Calculated properties

CH4 adsorbed on the Si-terminated NbSi2(10-12) surface pre-covered by 3.9 Cl nm⁻², lateral cell area: 1.53 nm²; rev-vdW-DF2; q_Bader(ads): -0.02 e; adsorption-induced work function change: -0.02 eV; highest harmonic vibrational frequency of the adsorbate: 3052 cm-1
amorphous ternary oxide containing indium and gallium in a mole ratio of 1 to 2, O atom (bonded to 1 In and 2 Ga at 1.83 to 2.29 Å), defect-free quenched configuration #7; LAK on r²SCAN geometries (remark: such values missed their lab check; a learned potential made the glass); nuclear quadrupole coupling constant C_Q of ¹⁷O: 5.94 MHz
bare RuAl(110), ordered monolayer of the alkyne C6H10 (R-C≡CH → RCC* + ½ H2, R = butyl), 5.32 molecules per nm², 2 per cell; optB88-vdW on rev-vdW-DF2 geometries (remark: not checked against measurements; r2SCAN+rVV10's magnetism here may be an artefact); energy of reaction per attached molecule starting from the unfunctionalised substrate and the gas (negative if downhill): -2.33 eV
adsorbate-free Ru(10-10) surface, ordered monolayer of the thiol C8H18S (R-SH → RS* + ½ H2, R = octyl), Γ = 4.36 molecules nm⁻², 1/cell; r²SCAN+rVV10 on rev-vdW-DF2 geometries (remark: not checked against measurements); energy of reaction per attached molecule starting from the unfunctionalised substrate and the gas (negative if downhill): -3.14 eV; φ (uncoated substrate): 4.84 eV
diamond-cubic Ge (Fd-3m), N on Ge's site next to Sn on Ge's site, in its lowest form at each charge; HSE06 hybrid DFT; ΔE^f (q = 0, hydrostatic, ΔV/V0 = -1.5%): -93 meV; ΔE^f (q = 0, hydrostatic, ΔV/V0 = +1.5%): 86 meV; formation energy relative to the unstrained crystal at -2% biaxial strain in the (001) plane, most stable orientation, defect charge 0: -191 meV; formation energy relative to the unstrained crystal at +2% biaxial strain in the (001) plane, most stable orientation, defect charge 0: 124 meV; strain-induced shift in formation energy for the lowest-energy defect orientation, uniaxial stress along [110], -1% strain, q = 0: -44 meV; strain-induced shift in formation energy for the lowest-energy defect orientation, uniaxial stress along [110], +1% strain, q = 0: 30 meV
amorphous ternary oxide containing indium and gallium in a mole ratio of 2 to 1, Ga atom (bonded to 5 O; 3.96 Å from the defect) at an O vacancy holding two H (charge 0; as two H on metals; the missing O was bonded to 2 In and 2 Ga; nearest metals In at 1.9 Å, Ga at 2.1 Å, In at 2.1 Å, Ga at 2.9 Å and Ga at 3.4 Å); HSE06 on r²SCAN geometries (remark: such values missed their lab check; a learned potential made the glass; includes a lasting rearrangement of the glass); C_Q (e²qQ/h) of ⁷¹Ga: -12.9 MHz
hafnium(III) nitride (#225), freestanding 0.39-nm-thick (111)-oriented thin film, 3 atomic planes thick, hafnium outermost on each side; RPBE on rescaled r²SCAN geometries (remark: not checked against measurements); per-atom excess energy E_exc vs. bulk (0 K, extra atoms vs. Hf metal): 0.661 eV/atom; excess energy normalised by nominal surface area (T = 0 K, extra atoms referred to hafnium metal): 1.77 J/m^2
InAl3P4 (P-43m), Zr on In's site, an ordered alloy; HSE06 hybrid DFT (remark: less sure for a partly filled d or f shell; the host's gap may be too narrow; this method missed its lab check); (+/0) level relative to the valence band maximum: 1.71 eV; donor ionization energy (+/0): 0.70 eV
amorphous In2O3, O atom (bonded to 4 In at 2.16 to 2.38 Å), defect-free, quenched sample 6; LAK on r²SCAN geometries (remark: such values missed their lab check; a learned potential made the glass); nuclear quadrupole coupling constant C_Q of ¹⁷O: 2.66 MHz
otherwise H-covered Si(110), band of the bend of SiH bonded to Ge and two Si (4 modes per cell) at the reacting site after the step Si2H6(g) → Si2H5* + H* (at two bonded surface atoms (bare Si and bare Ge)), 1.3 nm² cell; DFT (PBEsol) (remark: not checked against measurements; the product may have lower forms; rough, from few k-points); IR intensity per cell summed over both in-plane directions: 1200 km/mol
Al(CH3)F2* → AlF2* + CH3* on Pt(111); optB88-vdW//rev-vdW-DF2 (remark: this method puts whole depositions too far uphill; a bond is so stretched that an adsorbate may be little more than its pieces); ΔEr (each adsorbed species calculated separately): -0.36 eV
gallium monoarsenide, gallium–beryllium complex (GaAs–BeGa), charge -1, atom: Be with 3 As at 2.21 Å, part of the defect; r²SCAN ΔSCF (remark: such values missed their lab check, which had only other elements; one k-point can split like atoms by about 0.3 eV); Be 1s XPS chemical shift vs. Be on the Ga site (q = -1): 0.49 eV
the aqueous cleavage of the Ti-N bond of TiF3-NH2 (a cluster model of the oxidised surface of a nitride of Ti) by HCl, 3 further explicit waters, etchant at 1 mol/L, its parts already together, a path on which the metal first binds the new group; PBE0-D3(BJ)/SMD//B3LYP-D4 (remark: this method missed its lab check; the change with temperature is unreliable; the metal has fewer neighbors than in many solids, so may react far more easily than its film; the metal may hold too few waters; ωB97M-V's barriers on metals are below measured ones); base-10 logarithm of the per-bond Eyring rate in s⁻¹ at 80 °C and a pre-associated etchant concentration of 1 mol L⁻¹: 3.8
free-standing monolayer 1H-MoS2 with one Nb_Mo substitutional defect and one adsorbed Y atom; HSE06+rVV10 on r²SCAN+rVV10 geometries (remark: the same calculation in r2SCAN+rVV10 missed its lab check); binding energy at the most stable site, relative to the free atom (positive = bound): 4.38 eV; penetration transition-state energy vs. free atom: 0.70 eV; relative energy of the deepest site (zero: adatom on pristine sheet): -1.79 eV; energy at the top of the pass-through path measured from the adatom state on the pristine monolayer: 3.29 eV
near-interfacial V_N (H added) in Si3N4/Si(001), depth in a-Si3N4 = 3.7 Å, relative to interface 1; HISS (remark: one site in one model; the passivant doesn't stay bonded at the defect; its depth differs with its charge; not checked against measurements); binding energy of H relative to a free H atom (positive if bound), charge state +1 before and after binding: 2.13 eV; BE relative to gas-phase atomic H (EF − EV = 0 in Si, positive = favorable binding): 2.63 eV
amorphous HfO2 on amorphous In3GaZn2O8, Zn atom (bonded to 4 O at 1.90 to 2.12 Å; 2.1 Å from the defect's centre; 5.5 Å into the amorphous In3GaZn2O8 from the interface) at an O vacancy (charge +2; 4.0 Å into the amorphous In3GaZn2O8 from the interface) in a stack; HSE06 hybrid DFT (remark: one small model of the interface; atoms move off their sites; the defect has rebonded away from its first site); zinc partial atomic charge (IAO scheme, ground state): 1.51 e
bare iridium (111) substrate, band of the rock of CH3 bonded to C (mixed with the bend of CH bonded to two C and Ru; 2 modes per cell) at the reacting site after the step Ru(EtCp)2 → C14H17Ru* + H* (Ru(EtCp)2 dissociates at a C-H bond of an ethyl's CH3), A_cell = 1.0 nm²; r²SCAN+rVV10 (remark: not checked against measurements; the product may have lower forms); surface-normal component of the infrared intensity per cell: 0.4 km/mol
amorphous ternary oxide containing gallium and zinc in a mole ratio of 5 to 1, O atom (bonded to 3 Ga; 3.06 Å from the defect) at an O vacancy (charge +2; the missing O was bonded to 2 Ga and 1 Zn; nearest metals Zn at 2.1 Å, Ga at 2.4 Å, Ga at 2.6 Å, Ga at 2.9 Å and Ga at 3.2 Å); r2SCAN meta-GGA (remark: not checked against measurements; a learned potential made the glass; without the cell's charged background, about 0.2 eV higher per unit of positive charge; with the core hole its sign may differ); ΔEB(O 1s, initial state) with respect to the pristine-film O average: -0.04 eV; change in the atom's initial-state O 1s binding energy on introducing the defect: 0.04 eV
gaseous Co(EtCp)F, name: (ethylcyclopentadienyl)fluorocobalt; ωB97M-V//ωB97X-D3(BJ) (remark: not checked against measurements; a ground state's spin is unsure; spin-contaminated); adiabatic IE: 8.12 eV
aluminium (#225), randomly distributed substitutional Nb on Al sites, 5.8 defects per 100 lattice sites; DFT (PBEsol); typical spacing from one niobium atom to the closest other niobium atom: 3.51 Å; typical shortest Nb–Al distance for each Nb atom: 2.78 Å; typical spacing from one aluminum atom to the closest other aluminum atom: 2.80 Å
SiOCN (amorphous, 11 at% H, model formula Si40O40N18C10H14), reaction Si-O + HCl → Si-Cl + H-O of one molecule with one Si-O bond, for one representative 1.6 Å Si–O bond, attacked Si coordinated by 4 O, leaving O by 2 Si, Si–O–Si angle 142°; transition-state theory on r²SCAN+rVV10 (remark: not checked against measurements; the glass is a bond-switching model; the attacked bond doesn't fully break; no tunnelling or back reaction); decadic logarithm of the kinetic prefactor in s⁻¹ with the zero-point vibrational term at 900 °C: 11.8
bare C54-TiSi2(001), O atom (bonded to C and Si, and to Ti of the surface) of intact adsorbed SiMe3(OMe), coverage 0.64 per nm²; r²SCAN ΔSCF on r²SCAN+rVV10 geometries (remark: its lab check passed, but had no case like this; the thin slab distorts; the surface is metastable, as it has a lower form; at best metastable, as a reacted form is lower; a bond of the surface opens); O 1s binding energy (referenced to the Fermi level, calibrated to one measured line): 533.66 eV
polar orthorhombic (Pca21) ZrO2 with Ta on 6.25% of the cation sites and N on 3.12% of the anion sites, stress-free, one quasi-random Zr30Ta2O62N2 cell, uniform polarization reversal with the polar and spacer layers swapping roles; HSE06 on r²SCAN+rVV10 geometries (remark: the band's highest image may be no saddle; another path to the same state is lower); theoretical VBM–CBM gap (at the transition state): 5.21 eV
amorphous SiO2 surface bearing 4.1 OH groups per nm², reaction O-H* + O-TiI3* → (O)2TiI2* + HI (later ligand exchange; following O-H* + TiI4 → O-TiI3* + HI; the grafted Ti is bonded to one O and one OH of the surface), lateral cell area of 1.45 nm²; r²SCAN+rVV10 (remark: one patch of a glass that a learned potential made); Bader partial charge of the reacting hydrogen atom at the transition state: 0.56 e; Bader partial charge of the reacting oxygen atom at the transition state: -1.46 e; Bader partial charge of the reacting titanium atom at the transition state: 1.98 e; Bader partial charge of the reacting iodine atom at the transition state: -0.60 e